Simulation summary

When a neutral Ta-on-Mo antisite defect (site 2 of 2) in Mo2 S7 Ta2 Te1 [No. 156] (36-atom cell) is calculated with r²SCAN+rVV10, the density of electronic states g(E) within roughly 0.4 eV on either side of the Fermi level is 0.469 states/eV per atom.